Computed values

MgZn6Se5Te2 (space group R3m), -1.6% biaxial strain in the (0001) plane / DFT-r2SCAN / volume: 24.3 Å³/atom
YAgSTe (space group R-3m) / r2SCAN+rVV10 / volume: 25.4 Å³/atom